[r²SCAN+rVV10] Si(111) with one Br on each top Si atom, etch step (*Si)3SiBr + Cl(g) → Si-Cl-Si, with the radical bridging the two atoms whose bond has parted (Cl• breaking the Si-Si back bond), surface unit cell of 1.15 nm² (remark: its electronic state is in doubt; without the halogen atom's spin-orbit coupling): zero-point correction to the reaction energy (from the separated reactants to the product) = 0.04 eV
[r²SCAN+rVV10] amorphous Al2O3 surface with an OH density of 7.2 nm⁻², etch step *Al + *OH + HI(g) → *Al-I + H2O(g) (HI turning OH into H2O), surface unit cell of 1.11 nm² (remark: one patch of a glass that a learned potential made; other bonds change too; the surface is metastable, as it has a lower form): zero-point correction to the reaction energy (from the separated reactants to the separated products) = 0.08 eV
[r²SCAN+rVV10] otherwise bare Si(001)-2×1 surface with rebonded SB-type steps, reaction Cl* + H* → HCl(g) (recombinative desorption) at the two atoms of the upper terrace's last dimer (Ge-Cl and Ge-H), surface cell area 4.73 nm² (remark: a structure isn't fully relaxed; the steps were kept buckled, though a level form with spins is lower in some methods): zero-point correction to the reaction energy (to the separated products) = -0.06 eV